Computed values

Task: estimate the PBEsol result for monoclinic Ge1 Mg1 Te3 (space group No. 6).
Answer: average distance from Mg to its 5 nearest neighbors 2.896 Å